Calculated properties

r2SCAN predicts that off-center Cl on Zr's site in tetragonal Al3Zr (zirconium trialuminide) (I4/mmm, #139) (ZrAl3 prototype, tI16) has a ΔV_rel, 200-site supercell of 6.5 Å³, a shortest defect–Al distance of 2.53 angstrom, an off-centre displacement of the Cl defect atom from its site of 1.06 angstrom and a QTAIM charge of the Cl defect atom of -1.20 e.